Compound & Space group & Case & Method & Lowest static phonon frequency in the supercell at 300 K (SCPH, machine-learned potential) [cm^-1] & Static-limit frequency of the lowest-lying mode that doubles the unit cell, from SCPH at 300 K with a machine-learned force field [cm^-1] & Static frequency of the lowest Γ-point optical phonon, if polar, at 300 K from SCPH with a machine-learned potential [cm^-1] & Anharmonicity measure σ including zero-point motion at 300 K from SCPH with a machine-learned potential & Vibrational free energy at 300 K from SCPH with a machine-learned potential [meV per atom] & Temperature above which the structure is dynamically stable by SCPH with a machine-learning interatomic potential [K] \\
\hline
CdNa4OF4 & P4/mmm & temperature: 300 & PET-OMAD, anharmonic (SCPH), on a structure that the potential relaxed and DFT didn't & 37 & 82 & 37 & 0.33 & 2.6 & 0.0 \\